amorphous silicon oxycarbide with 9% C and no H (modelled as Si42C10O64), reaction Si-C + HCl → Si-Cl + H-C of one molecule with one Si-C bond, at one 1.89 Å bond picked as typical, with the attacked Si bonded to 2 O and 2 C, and the leaving C to 4 Si at angles of 84°, 103° and 112° to the bond, in the product / r2SCAN+rVV10 (remark: the glass is a bond-switching model; other bonds change too) / distance from the attacked Si to the leaving C 3.05 Å / distance from the attacked Si to the molecule's Cl 2.04 Å / distance from the molecule's Cl to the transferred H 3.76 Å / distance from the leaving C to the transferred H 1.11 Å